DFT results

When an O atom (bonded to 1 In, 1 Ga and 2 Zn; to 1 In, 2 Ga and 1 Zn without the defect; 3.53 Å from the defect) at interstitial H (charge -1; as a hydroxyl; nearest metals Zn at 2.4 Å, Ga at 2.5 Å, Ga at 2.5 Å, In at 2.7 Å and Zn at 3.2 Å) in non-crystalline InGaZnO$_{4}$ is calculated with r2SCAN (remark: such values missed their lab check; a learned potential made the glass; metals trap two of the electrons, and in HSE06 such forms are almost never as stable as charge +1; includes a lasting rearrangement of the glass), the ¹⁷O quadrupole coupling C_Q (eQV_zz/h) is 4.07 MHz and the η$_{Q}$ is 0.40.